Calculated properties

amorphous gallium-zinc oxide (2:1 Ga:Zn), O atom (of a hydroxyl; neighbours Ga at 1.94 Å (which has 4 O), Zn at 2.11 Å (4 O), Zn at 2.14 Å (4 O); H at 0.974 Å; 0.97 Å from the defect) at interstitial H (charge +1; as a hydroxyl; nearest metals Ga at 2.4 Å, Zn at 2.5 Å, Zn at 2.6 Å, Ga at 2.8 Å and Ga at 3.1 Å)
functional: LAK with a full core hole on r²SCAN geometries
remark: such values missed their lab check; a learned potential made the glass
shift of the onset of the O K-edge absorption (relative to the same atom without the defect): 2.36 eV
shift of the centroid of the O K-edge absorption (relative to the same atom without the defect): 0.71 eV

amorphous gallium-zinc oxide (1:2 Ga:Zn), O atom (neighbours Zn at 1.86 Å (which has 2 O), Zn at 1.90 Å (4 O), Zn at 2.05 Å (4 O), Zn at 2.10 Å (4 O); 2.67 Å from the defect) at an O vacancy (charge 0; the missing O was bonded to 1 Ga and 3 Zn; nearest metals Zn at 1.4 Å, Ga at 1.7 Å, Zn at 2.5 Å, Zn at 2.7 Å and Zn at 2.8 Å)
functional: LAK with a full core hole on r²SCAN geometries
remark: such values missed their lab check; a learned potential made the glass
shift of the onset of the O K-edge absorption (relative to the same atom without the defect): -0.05 eV
shift of the centroid of the O K-edge absorption (relative to the same atom without the defect): -0.15 eV

a-InGaZnO4 (low density, 5.24 g/cc), O atom (of a hydroxyl; neighbours Ga at 1.88 Å (which has 4 O), In at 2.18 Å (6 O); H at 0.969 Å; 0.97 Å from the defect) at interstitial H (charge +1; as a hydroxyl; nearest metals Ga at 2.4 Å, In at 2.6 Å, Zn at 2.7 Å, Ga at 2.9 Å and Zn at 3.4 Å)
functional: LAK with a full core hole on r²SCAN geometries
remark: such values missed their lab check; a learned potential made the glass
shift of the onset of the O K-edge absorption (relative to the same atom without the defect): 2.27 eV
shift of the centroid of the O K-edge absorption (relative to the same atom without the defect): 0.96 eV

amorphous In-Ga oxide (In:Ga = 1:2), O atom (neighbours Ga at 1.75 Å (which has 3 O), In at 2.15 Å (5 O), In at 2.26 Å (7 O); 2.79 Å from the defect) at an O vacancy (charge +2; the missing O was bonded to 2 Ga; nearest metals Ga at 2.2 Å, Ga at 2.7 Å, Ga at 2.9 Å, In at 3.4 Å and In at 3.5 Å)
functional: LAK with a full core hole on r²SCAN geometries
remark: such values missed their lab check; a learned potential made the glass
shift of the onset of the O K-edge absorption (relative to the same atom without the defect): -1.14 eV
shift of the centroid of the O K-edge absorption (relative to the same atom without the defect): -0.23 eV